Simulation summary

r2SCAN+SOC gives SnTa2O6 (C2/m) a valence-band spin splitting Δ_v of 0.00 meV, a coefficient α of the SOC-induced valence-band spin splitting of 0.00 eV Å, an energy separation of the spin-split conduction bands of 0.00 meV and a conduction-band spin-splitting constant α of 0.00 eV Å.

r2SCAN+SOC gives tetradymite (Bi14Te13S8) a valence-band spin splitting Δ_v of 0.00 meV, a coefficient α of the SOC-induced valence-band spin splitting of 0.00 eV Å, an energy separation of the spin-split conduction bands of 0.00 meV and a conduction-band spin-splitting constant α of 0.00 eV Å.

r2SCAN+SOC gives sodium calcium lutetium hydride (NaCaLuH6) (No. 174) a valence-band spin splitting Δ_v of 0.00 meV, a coefficient α of the SOC-induced valence-band spin splitting of 0.05 eV Å and an energy separation of the spin-split conduction bands of 29 meV.

r2SCAN+SOC gives PbNp2O8 (C2/m) a valence-band spin splitting Δ_v of 0.00 meV, a coefficient α of the SOC-induced valence-band spin splitting of 0.00 eV Å, an energy separation of the spin-split conduction bands of 0.00 meV and a conduction-band spin-splitting constant α of 0.00 eV Å.

r2SCAN+SOC predicts that CsMgScI6 (P312) has a valence-band spin splitting Δ_v of 0.00 meV and an energy separation of the spin-split conduction bands of 0.00 meV.

r2SCAN+SOC predicts that NaTlS2O7 (No. 2) has a valence-band spin splitting Δ_v of 0.00 meV, a coefficient α of the SOC-induced valence-band spin splitting of 0.00 eV Å, an energy separation of the spin-split conduction bands of 0.00 meV and a conduction-band spin-splitting constant α of 0.00 eV Å.

r2SCAN+SOC predicts that AcB3O6 (Ibam) has a valence-band spin splitting Δ_v of 0.00 meV, a coefficient α of the SOC-induced valence-band spin splitting of 0.00 eV Å, an energy separation of the spin-split conduction bands of 0.00 meV and a conduction-band spin-splitting constant α of 0.00 eV Å.

r2SCAN+SOC gives C14H17IO3 (No. 2) a valence-band spin splitting Δ_v of 0.00 meV, a coefficient α of the SOC-induced valence-band spin splitting of 0.00 eV Å, an energy separation of the spin-split conduction bands of 0.00 meV and a conduction-band spin-splitting constant α of 0.00 eV Å.

r2SCAN+SOC gives lead(II) arsenite (No. 14) a valence-band spin splitting Δ_v of 0.00 meV, a coefficient α of the SOC-induced valence-band spin splitting of 0.00 eV Å, an energy separation of the spin-split conduction bands of 0.00 meV and a conduction-band spin-splitting constant α of 0.00 eV Å.

r2SCAN+SOC gives Ge2SiAs3 (No. 12) a valence-band spin splitting Δ_v of 0.00 meV, a coefficient α of the SOC-induced valence-band spin splitting of 0.00 eV Å, an energy separation of the spin-split conduction bands of 0.00 meV and a conduction-band spin-splitting constant α of 0.00 eV Å.

r2SCAN+SOC predicts that yttrium zirconium sulfide (Y2Zr2S7) (No. 44) has a valence-band spin splitting Δ_v of 0.00 meV, a coefficient α of the SOC-induced valence-band spin splitting of 0.07 eV Å and an energy separation of the spin-split conduction bands of 0.00 meV.

r2SCAN+SOC gives CsRb2Ga3F12 (R-3m) a valence-band spin splitting Δ_v of 0.00 meV, a coefficient α of the SOC-induced valence-band spin splitting of 0.00 eV Å, an energy separation of the spin-split conduction bands of 0.00 meV and a conduction-band spin-splitting constant α of 0.00 eV Å.

r2SCAN+SOC gives In5GaS6 (P21/m) a valence-band spin splitting Δ_v of 0.00 meV, a coefficient α of the SOC-induced valence-band spin splitting of 0.00 eV Å, an energy separation of the spin-split conduction bands of 0.00 meV and a conduction-band spin-splitting constant α of 0.00 eV Å.

r2SCAN+SOC gives lanthanum rhodate (No. 63) a valence-band spin splitting Δ_v of 0.00 meV, a coefficient α of the SOC-induced valence-band spin splitting of 0.00 eV Å, an energy separation of the spin-split conduction bands of 0.00 meV and a conduction-band spin-splitting constant α of 0.00 eV Å.

r2SCAN+SOC predicts that MgSe2O7 (No. 2) has a valence-band spin splitting Δ_v of 0.00 meV, a coefficient α of the SOC-induced valence-band spin splitting of 0.00 eV Å, an energy separation of the spin-split conduction bands of 0.00 meV and a conduction-band spin-splitting constant α of 0.00 eV Å.

r2SCAN+SOC predicts that Ca2Cd3O5 (C2/m) has a valence-band spin splitting Δ_v of 0.00 meV, a coefficient α of the SOC-induced valence-band spin splitting of 0.00 eV Å, an energy separation of the spin-split conduction bands of 0.00 meV and a conduction-band spin-splitting constant α of 0.00 eV Å.